Computed values

Ga3PdSc2 (Fmmm) / r²SCAN / unscreened Drude plasma frequency ħω_p: 4.17 eV / lowest principal unscreened plasma frequency: 3.24 eV / lowest volume plasmon energy Ep: 13.72 eV / plasmonic figure of merit −ε′/ε″ at 633 nm: 0.11 / solar absorptance at zero transmittance: 44 % / VLT (10 nm film): 30 %
Mo3V3Ta2 (Immm) / r²SCAN / unscreened Drude plasma frequency ħω_p: 6.63 eV / lowest principal unscreened plasma frequency: 5.75 eV / lowest volume plasmon energy Ep: 11.72 eV / plasmonic figure of merit −ε′/ε″ at 633 nm: 0.15 / solar absorptance at zero transmittance: 33 % / VLT (10 nm film): 16 %
CaCu5-type Co5Th / r²SCAN / unscreened Drude plasma frequency ħω_p: 3.49 eV / lowest principal unscreened plasma frequency: 3.21 eV / lowest volume plasmon energy Ep: 9.36 eV / plasmonic figure of merit −ε′/ε″ at 633 nm: 0.11 / solar absorptance at zero transmittance: 36 % / VLT (10 nm film): 16 %
SrNiIn5 (P4/mmm) / r²SCAN / unscreened Drude plasma frequency ħω_p: 5.42 eV / lowest principal unscreened plasma frequency: 4.78 eV / lowest volume plasmon energy Ep: 11.57 eV / plasmonic figure of merit −ε′/ε″ at 633 nm: 0.54 / solar absorptance at zero transmittance: 29 % / VLT (10 nm film): 17 %